According to DFT (r2SCAN), the (120) facet of cementite (Fe3C) (Pnma, No. 62) has a surface energy γ of 2.33 J m⁻². According to DFT-PBEsol, the (01-11) facet of Bi2Hg (P-3m1, No. 164) has a surface energy γ of 0.29 J m⁻². According to DFT (r2SCAN), the (001) facet of NiYSi2 (Cmcm, No. 63) (ISPIN = 1) has a surface energy γ of 1.47 J m⁻². At the DFT (r2SCAN) level, the (0001) facet of ZrY6O12 (R-3, No. 148) (remark: may be polar) shows a surface energy γ of 0.87 J m⁻². According to DFT (r2SCAN), the (100) facet of TiPb3O5 (P2_1, No. 4) has a surface energy γ of 0.38 J m⁻². According to DFT (r2SCAN), the (01-12) facet of rhombohedral TiCdO3 has a surface energy γ of 1.05 J m⁻². At the DFT (r2SCAN) level, the (114) facet of Co4Tc3Ge (I4/mmm, No. 139) shows a surface energy γ of 2.14 J m⁻². At the DFT (r2SCAN) level, the (11-1) facet of InPd2As (P2_1/c, No. 14) shows a surface energy γ of 0.97 J m⁻². According to r2SCAN+rVV10, the (010) facet of orthorhombic HfCaO3 has a surface energy γ of 1.58 J m⁻². At the DFT (r2SCAN) level, the (02-27) facet of V3Ti4 (R-3m, No. 166) shows a surface energy γ of 1.92 J m⁻². At the DFT (r2SCAN) level, the (021) facet of CdSO4 (Cmcm, No. 63) shows a surface energy γ of 0.49 J m⁻². According to DFT-PBEsol, the (111) facet of ZnNiSb (F-43m, No. 216) (ISPIN = 1) has a surface energy γ of 1.02 J m⁻². According to r2SCAN+rVV10, the (210) facet of ordered CuInTe1.5S0.5 (C2, No. 5) has a surface energy γ of 0.53 J m⁻². At the DFT (r2SCAN) level, the (111) facet of NiSc (Pm-3m, No. 221) (ISPIN = 1) shows a surface energy γ of 1.66 J m⁻². At the DFT (r2SCAN) level, the (112) facet of ZnNd2BaS5 (I4/mcm, No. 140) (remark: may be polar) shows a surface energy γ of 0.85 J m⁻². According to DFT (r2SCAN), the (010) facet of Ti2ZrSb (Cmcm, No. 63) has a surface energy γ of 1.49 J m⁻².